A surface Ga atom (bonded to 3 As, and to N of the adsorbate; 0.2 Å below the adsorbate-free surface's top heavy atom; one of 2 alike) beside intact adsorbed Sn(NMe2)4 on GaAs(110) (clean surface) (θ = 0.74 nm⁻²) was studied in r²SCAN ΔSCF on r²SCAN+rVV10 geometries (remark: its lab check passed, but had no case like this; partly dissociated, with a bond stretched by over 18%), where its Ga 2p3/2 core-level shift with respect to the substrate line equals -0.07 eV, its Ga 2p3/2 core-level shift excluding final-state screening, relative to the same line of the substrate equals -0.32 eV and its final-state (screening) contribution to the Ga 2p3/2 binding energy shift from the substrate line equals 0.25 eV. Within r2SCAN, a Ga atom (bonded to 5 O; 3.67 Å from the defect) at an O vacancy (charge +2; the missing O was bonded to 1 In and 2 Ga; nearest metals Ga at 2.5 Å, In at 2.7 Å, In at 3.4 Å, Ga at 3.6 Å and Ga at 3.7 Å) in amorphous In-Ga mixed oxide with a molar In-to-Ga ratio of 1:5 (remark: not checked against measurements; a learned potential made the glass; includes a lasting rearrangement of the glass; without the cell's charged background, about 0.2 eV higher per unit of positive charge; with the core hole its sign may differ) is found to have a ΔE_B(Ga 1s, initial state) with respect to the pristine-film Ga average of -0.05 eV and an initial-state chemical shift of the Ga 1s XPS binding energy from the same atom's defect-free value of -0.11 eV. Within LDA, polar orthorhombic (Pca21) Hf0.5Zr0.5O2 with N on 3.12% of the anion sites and F on 3.12% of the anion sites (stress-free, one quasi-random Hf16Zr16O60N2F2 cell, uniform polarization reversal through the tetragonal structure) (remark: not checked against measurements) is found to have a polarisation switching barrier of 57.9 meV per formula unit, an energy of the switched state relative to the initial state, with the dopant sites unchanged of 1.0 meV per formula unit and a P_sp (half the switching charge along c) of 53.3 μC/cm². An O atom (in C4H13HfO4; bonded to C and Hf; one of 3 alike) of reacted Hf(OMe)4 (turned into C4H13HfO4 (with H from the slab, on O)) on amorphous SiO₂ surface with OSiMe3 and OH densities of 2.1 and 2.1 nm⁻², respectively (θ = 0.69 nm⁻²) was studied in PBEsol ΔSCF on r²SCAN+rVV10 geometries (remark: not checked against measurements; one small patch, and a learned potential made the glass; the surface is metastable, as it has a lower form; other products may be lower), where its change in oxygen 1s binding energy from that of oxygen bonded to carbon and hafnium in hafnium(IV) methoxide vapour equals -1.20 eV. Within CCSD(T)//ωB97X-D3(BJ), the gas-phase dissociative electron attachment e⁻ + AlMe2(Me-amd) → AlMe(Me-amd)⁻ + CH3 (Me-amd: N,N'-dimethylacetamidinato) (remark: not checked against measurements) is found to have a 0 K thermochemical threshold energy of 3.21 eV. The reaction Si4H10(g) → Si2H5* + Si2H5* (dissociative adsorption; Si2H5 goes to the Si rest atom and Si2H5 to the Si adatom) at an adatom and the nearest rest atom (bare Si and bare Si) on clean Si(111)-(2×2) adatom reconstruction (1.54 nm² simulation cell) was studied in r²SCAN+rVV10, where its ΔZPE‡ (transition state minus adsorbed state) equals -0.03 eV, its ZPE correction to the transition state energy, referenced to the separated reactants equals -0.03 eV, its change in zero-point energy on adsorption, before reaction equals 0.00 eV and its ΔZPE of reaction (separated reactants → product) equals 0.03 eV. Within r2SCAN, an O atom (neighbours In at 2.10 Å (which has 5 O), In at 2.11 Å (6 O), In at 2.14 Å (5 O), In at 2.34 Å (6 O); 2.11 Å from the defect) at an O vacancy (charge +2; the missing O was bonded to 4 In; nearest metals In at 2.1 Å, In at 2.4 Å, In at 2.6 Å, In at 3.1 Å and In at 3.1 Å) in amorphous In-Zn mixed oxide with a molar In-to-Zn ratio of 5:1 (remark: not checked against measurements; a learned potential made the glass; without the cell's charged background, about 0.2 eV higher per unit of positive charge; with the core hole its sign may differ) is found to have a ΔE_B(O 1s, initial state) with respect to the pristine-film O average of 0.71 eV and an initial-state chemical shift of the O 1s XPS binding energy from the same atom's defect-free value of 0.86 eV. Within rev-vdW-DF2//r²SCAN+rVV10, the etch reaction ZnF2(s) + Htfac(g) → ZnF(tfac)(g) + HF(g) (tfac = trifluoroacetylacetonate) of ZnF₂ bulk (space group P42/mnm) (remark: only r2SCAN+rVV10 has a lab check's verdict) is found to have an overall energy of reaction per atom etched of 1.84 eV.